Simulation summary

formula, space group, method, result
WMo3Te4Se4, P3m1, r²SCAN+rVV10, Te 5p orbital occupancy per atom 4.0; band center ε_5p − E_VBM of occupied Te states -3.13 eV; Se 4p orbital occupancy per atom 4.2; band center ε_4p − E_VBM of occupied Se states -3.80 eV
tetragonal Mg2TlCs2F7, I4/mmm, r2SCAN, Cs 5p orbital occupancy per atom 5.9; band center ε_5p − E_VBM of occupied Cs states -6.42 eV; Tl 6s orbital occupancy per atom 1.9; band center ε_6s − E_VBM of occupied Tl states -1.85 eV; Tl 6p orbital occupancy per atom 0.5; band center ε_6p − E_VBM of occupied Tl states -3.42 eV
monoclinic zirconium phosphate sulfate, Cc, r2SCAN, Zr 4d orbital occupancy per atom 1.7; band center ε_4d − E_VBM of occupied Zr states -4.05 eV; P 3p orbital occupancy per atom 1.0; band center ε_3p − E_VBM of occupied P states -4.91 eV; S 3p orbital occupancy per atom 1.2; band center ε_3p − E_VBM of occupied S states -6.88 eV
rhombohedral TaNb3P6O24, R3, r2SCAN, Ta 5d orbital occupancy per atom 2.0; band center ε_5d − E_VBM of occupied Ta states -7.65 eV; Nb 4d orbital occupancy per atom 2.5; band center ε_4d − E_VBM of occupied Nb states -6.36 eV; P 3p orbital occupancy per atom 1.0; band center ε_3p − E_VBM of occupied P states -8.71 eV
tetragonal WVNb, P4/nmm, r2SCAN, "Nb 4d orbital occupancy per atom 4.3; niobium 4d band centre (filled states only, Fermi level at zero) -2.03 eV; V 3d orbital occupancy per atom 3.9; vanadium 3d band centre (filled states only, Fermi level at zero) -1.42 eV; W 5d orbital occupancy per atom 5.0; tungsten 5d band centre (filled states only, Fermi level at zero) -2.12 eV"
hexagonal In2Pd3Sr, P63/mmc, r2SCAN, "Pd 4d orbital occupancy per atom 9.4; palladium 4d band centre (filled states only, Fermi level at zero) -2.93 eV; In 5s orbital occupancy per atom 1.2; indium 5s band centre (filled states only, Fermi level at zero) -5.80 eV; In 5p orbital occupancy per atom 2.1; indium 5p band centre (filled states only, Fermi level at zero) -2.81 eV"
Ni2Rh4IrPt2, C2/m, r2SCAN, "Ni 3d orbital occupancy per atom 8.7; nickel 3d band centre (filled states only, Fermi level at zero) -2.12 eV; Rh 4d orbital occupancy per atom 8.2; rhodium 4d band centre (filled states only, Fermi level at zero) -3.07 eV; Ir 5d orbital occupancy per atom 7.9; iridium 5d band centre (filled states only, Fermi level at zero) -3.43 eV"
beta-V2O5P, I41/amd, r²SCAN+U, "V 3d orbital occupancy per atom 3.3; vanadium 3d band centre (filled states only, Fermi level at zero) -2.20 eV; P 3p orbital occupancy per atom 1.0; phosphorus 3p band centre (filled states only, Fermi level at zero) -8.52 eV; O 2p orbital occupancy per atom 5.1; oxygen 2p band centre (filled states only, Fermi level at zero) -5.88 eV"
orthorhombic Bi2GeS4, Pnma, r²SCAN+rVV10, S 3p orbital occupancy per atom 4.6; band center ε_3p − E_VBM of occupied S states -2.54 eV
BaCaPdAu, R3m, r2SCAN, "Ba 5p orbital occupancy per atom 6.0; barium 5p band centre (filled states only, Fermi level at zero) -14.02 eV; Pd 4d orbital occupancy per atom 9.7; palladium 4d band centre (filled states only, Fermi level at zero) -2.56 eV; Au 5d orbital occupancy per atom 9.8; gold 5d band centre (filled states only, Fermi level at zero) -4.75 eV"
hexagonal Au2IrMg3La3, P-62m, r2SCAN, "La 5d orbital occupancy per atom 2.4; lanthanum 5d band centre (filled states only, Fermi level at zero) -2.16 eV; La 4f orbital occupancy per atom 0.2; lanthanum 4f band centre (filled states only, Fermi level at zero) -1.76 eV; Ir 5d orbital occupancy per atom 8.4; iridium 5d band centre (filled states only, Fermi level at zero) -2.38 eV"
tetragonal SnSc5Se4, I4/m, r2SCAN, "Sc 3d orbital occupancy per atom 1.9; scandium 3d band centre (filled states only, Fermi level at zero) -3.10 eV; Sn 5s orbital occupancy per atom 1.4; tin 5s band centre (filled states only, Fermi level at zero) -8.06 eV; Sn 5p orbital occupancy per atom 3.4; tin 5p band centre (filled states only, Fermi level at zero) -2.30 eV"
Rh5Ga3, Cmmm, r2SCAN, "Rh 4d orbital occupancy per atom 8.3; rhodium 4d band centre (filled states only, Fermi level at zero) -2.61 eV; Ga 4s orbital occupancy per atom 1.1; gallium 4s band centre (filled states only, Fermi level at zero) -7.43 eV; Ga 4p orbital occupancy per atom 2.0; gallium 4p band centre (filled states only, Fermi level at zero) -4.09 eV"
orthorhombic VAgRb2Te4, Fddd, r²SCAN+rVV10, Rb 4p orbital occupancy per atom 6.0; band center ε_4p − E_VBM of occupied Rb states -11.18 eV; Ag 4d orbital occupancy per atom 9.8; band center ε_4d − E_VBM of occupied Ag states -4.26 eV; V 3d orbital occupancy per atom 3.9; band center ε_3d − E_VBM of occupied V states -1.89 eV
orthorhombic GaSm3O6, Cmc21, r2SCAN, O 2p orbital occupancy per atom 4.9; band center ε_2p − E_VBM of occupied O states -1.61 eV
orthorhombic CuFeV, Cmcm, r2SCAN, "V 3d orbital occupancy per atom 4.0; vanadium 3d band centre (filled states only, Fermi level at zero) -2.32 eV; Fe 3d orbital occupancy per atom 6.7; iron 3d band centre (filled states only, Fermi level at zero) -3.02 eV; Cu 3d orbital occupancy per atom 9.7; copper 3d band centre (filled states only, Fermi level at zero) -3.38 eV"
tetragonal Cu8SrAs4, I4/m, r2SCAN, "Cu 3d orbital occupancy per atom 9.7; copper 3d band centre (filled states only, Fermi level at zero) -3.13 eV; As 4s orbital occupancy per atom 1.7; arsenic 4s band centre (filled states only, Fermi level at zero) -11.51 eV; As 4p orbital occupancy per atom 4.3; arsenic 4p band centre (filled states only, Fermi level at zero) -3.75 eV"
orthorhombic VIn3F6, Pnnm, r²SCAN+U, F 2p orbital occupancy per atom 5.6; band center ε_2p − E_VBM of occupied F states -5.32 eV
tetragonal Al7ZnCa2, P4mm, r2SCAN, "Zn 3d orbital occupancy per atom 9.9; zinc 3d band centre (filled states only, Fermi level at zero) -7.96 eV; Al 3p orbital occupancy per atom 2.5; aluminum 3p band centre (filled states only, Fermi level at zero) -3.37 eV"
hexagonal Ga3Ge, P63/mmc, r2SCAN, "Ge 4p orbital occupancy per atom 2.4; germanium 4p band centre (filled states only, Fermi level at zero) -3.74 eV"
tetragonal BiEu2Ba2AsO, I4mm, r²SCAN+rVV10, "As 4p orbital occupancy per atom 4.4; arsenic 4p band centre (filled states only, Fermi level at zero) -2.31 eV; O 2p orbital occupancy per atom 4.9; oxygen 2p band centre (filled states only, Fermi level at zero) -4.45 eV"
orthorhombic AuCuCoLa2, Cmcm, r2SCAN, "La 5d orbital occupancy per atom 2.3; lanthanum 5d band centre (filled states only, Fermi level at zero) -2.15 eV; La 4f orbital occupancy per atom 0.2; lanthanum 4f band centre (filled states only, Fermi level at zero) -1.92 eV; Co 3d orbital occupancy per atom 7.8; cobalt 3d band centre (filled states only, Fermi level at zero) -2.19 eV"
cubic NiSr4Sb3O12, Im-3m, r²SCAN+U, "Ni 3d orbital occupancy per atom 8.2; nickel 3d band centre (filled states only, Fermi level at zero) -5.15 eV; Sb 5s orbital occupancy per atom 0.8; antimony 5s band centre (filled states only, Fermi level at zero) -10.02 eV; Sb 5p orbital occupancy per atom 1.1; antimony 5p band centre (filled states only, Fermi level at zero) -8.07 eV"
orthorhombic In4S3, Pnnm, r²SCAN+rVV10, In 5s orbital occupancy per atom 1.2; band center ε_5s − E_VBM of occupied In states -4.61 eV; In 5p orbital occupancy per atom 1.5; S 3p orbital occupancy per atom 4.6; band center ε_3p − E_VBM of occupied S states -3.14 eV